compound  symmetry  case  functional  remark  result
C30H12O4  P-1  at 2 GPa  rVV10  doubtful  average electron effective mass 2.47 m_0
BaLaFeTaO6  No. 8  -  TPSS  -  net magnetic moment μ 0.00 μB per atom
Al5WCo4  No. 123  -  PET-OMat-S (machine-learned potential)  -  elastic stiffness c44 134.0 GPa; νH 0.280; longitudinal wave velocity of the polycrystalline aggregate 6.421 km/s; polycrystalline shear wave velocity 3.547 km/s; Debye temperature from elastic constants 509.1 K
BaCrFeP2O8  No. 146  -  GGA-PBEsol  -  net magnetic moment μ 0.46 μB per atom